Calculated properties

crystal	symmetry	theory	result
orthorhombic Zr3PdC	Cmcm	HSE06	free path beyond which half of the heat is carried at 300 K by the Boltzmann equation in HSE06 24.5 nm; share of the heat-carrying phonons' scattering that is by four-phonon collisions at 300 K by the Boltzmann equation in HSE06 4.6 %; rise in the lattice thermal conductivity in HSE06 at 300 K with one isotope of each element 8.7 %
Cu3V2O8	P-1	HSE06	free path beyond which half of the heat is carried at 300 K by the Boltzmann equation in HSE06 34.5 nm; share of the heat-carrying phonons' scattering that is by four-phonon collisions at 300 K by the Boltzmann equation in HSE06 11.3 %
monoclinic Ti2VO5	C2/c	HSE06	free path beyond which half of the heat is carried at 300 K by the Boltzmann equation in HSE06 49.9 nm; share of the heat-carrying phonons' scattering that is by four-phonon collisions at 300 K by the Boltzmann equation in HSE06 5.0 %
monoclinic BaMg2Si2O7	C2/c	HSE06	free path beyond which half of the heat is carried at 300 K by the Boltzmann equation in HSE06 6.3 nm; share of the heat-carrying phonons' scattering that is by four-phonon collisions at 300 K by the Boltzmann equation in HSE06 20.2 %
inverse spinel NiFe2O4	Imma	HSE06	free path beyond which half of the heat is carried at 300 K by the Boltzmann equation in HSE06 195.0 nm; share of the heat-carrying phonons' scattering that is by four-phonon collisions at 300 K by the Boltzmann equation in HSE06 4.2 %; rise in the lattice thermal conductivity in HSE06 at 300 K with one isotope of each element 0.85 %
orthorhombic Sr2CuO3	Immm	HSE06	free path beyond which half of the heat is carried at 300 K by the Boltzmann equation in HSE06 27.6 nm; share of the heat-carrying phonons' scattering that is by four-phonon collisions at 300 K by the Boltzmann equation in HSE06 5.5 %
Zn2NiSeO6	C2/c	HSE06	free path beyond which half of the heat is carried at 300 K by the Boltzmann equation in HSE06 138.3 nm; share of the heat-carrying phonons' scattering that is by four-phonon collisions at 300 K by the Boltzmann equation in HSE06 4.7 %
CuCrO2	R-3m	HSE06	free path beyond which half of the heat is carried at 300 K by the Boltzmann equation in HSE06 220.7 nm; share of the heat-carrying phonons' scattering that is by four-phonon collisions at 300 K by the Boltzmann equation in HSE06 12.0 %
orthorhombic Sr7Pb3N2	Cmmm	HSE06	free path beyond which half of the heat is carried at 300 K by the Boltzmann equation in HSE06 7.8 nm; share of the heat-carrying phonons' scattering that is by four-phonon collisions at 300 K by the Boltzmann equation in HSE06 9.8 %
orthorhombic BaSi6ON8	Imm2	HSE06	free path beyond which half of the heat is carried at 300 K by the Boltzmann equation in HSE06 23.2 nm; mean lattice thermal conductivity with one isotope of each element at 300 K by the Boltzmann equation in HSE06 15.20 W/(m K); share of the heat-carrying phonons' scattering that is by four-phonon collisions at 300 K by the Boltzmann equation in HSE06 8.9 %
tetragonal HfNbO4	I41md	HSE06	free path beyond which half of the heat is carried at 300 K by the Boltzmann equation in HSE06 36.8 nm; share of the heat-carrying phonons' scattering that is by four-phonon collisions at 300 K by the Boltzmann equation in HSE06 6.5 %
melilite-type Y2Be2GeO7	-	HSE06	free path beyond which half of the heat is carried at 300 K by the Boltzmann equation in HSE06 56.0 nm; mean lattice thermal conductivity with one isotope of each element at 300 K by the Boltzmann equation in HSE06 4.71 W/(m K); share of the heat-carrying phonons' scattering that is by four-phonon collisions at 300 K by the Boltzmann equation in HSE06 7.0 %